Computed values

| Formula | System | Theory | Cell volume per atom [Å³/atom] |
|---|---|---|---|
| L12 AgPd3 | ε_biax = -1.5% in the (001) plane | DFT (r2SCAN) | 15 |